1. monoclinic Ga2O3, (N_{O} + Va_{Ga}) complex, charge +3, spin 1/2, on the Ga site with 4 O at a mean 1.84 Å and the O site with 3 Ga at a mean 1.91 Å, about Cs symmetry, nucleus: Ga with 4 O at 1.83 to 1.86 Å, 5.49 Å from the atom with the most spin: hybrid DFT (HSE06) (remark: the isotropic part lacks core polarization) ⁶⁹Ga principal hyperfine coupling constant (smallest in magnitude) 7.67 MHz, ⁶⁹Ga principal hyperfine coupling constant (second largest in magnitude) 7.83 MHz, ⁶⁹Ga principal hyperfine coupling constant (largest in magnitude) 9.16 MHz
2. protonation of adsorbed acac by H2O2* to form Hacac* and OOH* on Ir(111), Hacac: acetylacetone (enol), acac: acetylacetonate: r2SCAN+rVV10//rev-vdW-DF2 (remark: not checked against measurements) reaction energy with each species adsorbed separately 0.06 eV
3. alpha-Al2O3, (C_{Al} + O_{i}) complex, charge -1: DFT (r2SCAN) Bader effective charge of an individual Al atom at a distance of 2.8 Å from the defect center 2.51 e, Al Bader charge (mean of 2 atoms, 2.9 Å from defect centre) 2.51 e, Bader effective charge of an individual O atom at a distance of 2.9 Å from the defect center -1.67 e, Bader effective charge of an individual Al atom at a distance of 3.0 Å from the defect center 2.51 e, Bader effective charge of an individual Al atom at a distance of 3.1 Å from the defect center 2.51 e, Al Bader charge (mean of 2 atoms, 3.2 Å from defect centre) 2.51 e
4. the gas-phase ion-pair formation e⁻ + MoOCl(OMe) → MoOCl⁻ + OCH3⁺ (rearranged) + e⁻: PBE0-D3(BJ)//ωB97X-D3(BJ) (remark: not checked against measurements; a ground state's spin is unsure) minimum energy thermochemically required for the reaction at 0 K 10.03 eV
5. the aqueous cleavage of the Si-O bond of Si(OH)3-OSi(OH)3 (a cluster model of SiO2) by water (helped by H2PO4⁻), 3 further explicit waters, etchant at 1 mol/L, associative path: PBE0-D3(BJ)/SMD//B3LYP-D4 (remark: this method missed its lab check) ΔG‡ at 25 °C (maximum rise in G from the reactants or any prior minimum) 71.9 kJ/mol, log10 of the reaction rate per bond in 1/s from the Eyring equation at 25 °C with 1 M etchant 0.2
6. Cl substituting for Ni at the coincidence interface of Si-terminated NiSi2(111) with Ti-terminated TiN(111), one solute atom per 0.88 nm², matched at 7:12 surface cells, rotated by 10.9°, TiN strained by -2.8% and -2.8%: RPBE (remark: the same calculation in r2SCAN missed its lab check; an idealized interface, with no sites tried inside the TiN; the conductor would break within itself first) Rice-Wang change in work of separation per solute atom, solute on the NiSi2 fracture surface (negative if embrittling) -2.23 eV
7. Sc–O bond cleavage in Sc(OH)2(H2O)-OSc(OH)2(H2O) (a cluster model of Sc2O3) by F⁻ in aqueous solution, 3 further explicit waters, etchant at 1 mol/L, a path on which the metal first binds the new group: LC-ωPBE-D3(BJ)/SMD//B3LYP-D4 (remark: this method missed its lab check; the metal has fewer neighbors than in many solids, so may react far more easily than its film; the metal may hold too few waters; ωB97M-V's barriers on metals are below measured ones; forms with a further bridge, which can be much lower, were left out) ΔG‡ at 25 °C (maximum rise in G from the reactants or any prior minimum) 45.9 kJ/mol, log10 of the reaction rate per bond in 1/s from the Eyring equation at 25 °C with 1 M etchant 4.8
8. wurtzite GaN, Cd_{Ga} center, charge -1, no free-carrier scattering, 1e20 defects/cm³, averaged over directions: r2SCAN + T-matrix and Boltzmann transport (remark: this method missed its lab check on dopants that give free carriers; the defect's scattering is probably a little low) κph at T = 200 K 177 W/(m K), κph at T = 400 K 95.3 W/(m K), κph at T = 600 K 68.1 W/(m K)
9. rutile TiO2 (P42/mnm), Ag on Ti's site, net spin 0 μB at charge +1 and 1 μB at charge 0: DFT (r2SCAN) (remark: the same atoms are lower as another defect; depends on the cell's size) mass-weighted structural difference ΔQ = (Σ mi ΔR_i²)^½ between charge states +1 and 0 1.13 amu^½ Å, max. atomic displacement, +1/0 0.10 Å
10. gas-phase dissociative electron attachment e⁻ + iPrCp → C8H10⁻ (SMILES CC(C)C1=CC=C[C]1) + H, parent molecule: isopropylcyclopentadienyl radical: CCSD(T)//ωB97X-D3(BJ) (remark: not checked against measurements) minimum energy thermochemically required for the reaction at 0 K 3.11 eV
11. perovskite-phase SrTiO3 with Zn occupying 1 of the Sr sites in 4 formula units, stress-free, space group Pm: HSE06 on r2SCAN+rVV10 geometries (remark: not checked against measurements) calculated energy band gap 3.93 eV
12. Hf4Al3 (P6/mmm), r2SCAN structure: DFT (PBEsol) specific Sharvin conductance, (0001) plane 0.466 ×10¹⁵ S/m², specific Sharvin conductance, (10-10) plane 0.265 ×10¹⁵ S/m², specific Sharvin conductance, (11-20) plane 0.270 ×10¹⁵ S/m², specific Sharvin conductance, (10-11) plane 0.407 ×10¹⁵ S/m²
13. bare (110) face of tungsten, bis(cyclopentadienyl)dimethylhafnium adsorbed on a full inhibitor layer of (dimethylamino)trimethylsilane (bound by SiMe3(NMe2) → SiC5H14N* + ½ H2; 2.0 per nm²), 1.48 nm² cell: optB88-vdW//r2SCAN+rVV10 (remark: not checked against measurements) energy of molecular adsorption, with negative values meaning bound -0.82 eV
14. In3AlAs4 (P-43m), P on As's site, an ordered alloy: DD-RSH-CAM only thermodynamically stable charge state 0.00 e
15. substitutional N at the O site in a-InGaZnO with In:Ga:Zn = 1:2:1, at an O site originally bonded to Ga at 1.95 Å, Ga at 1.98 Å, Zn at 2.03 Å, In at 2.16 Å, Fermi level at the conduction band minimum, against ½N2 and ½O2: hybrid DFT (HSE06) (remark: a learned potential made the glass; not checked against measurements, and a related check on crystals missed; a single hole may be bound too weakly; one site in one model) E^f (q = 0) 4.83 eV
16. a-HfO2 with a surface OH coverage of 6.7 per nm², reaction SiMe2(tBu)(NMe2) → SiMe2(tBu)* + NMe2* (with further changes of bonds; SiMe2(tBu)(NMe2) = (tert-butyl)(dimethylamino)dimethylsilane), 1.19 nm² cell: ωB97M-V//r2SCAN+rVV10 (remark: not checked against measurements; one patch of a glass that a learned potential made; other bonds change too) adsorbed-product state energy with respect to the isolated reactants -2.42 eV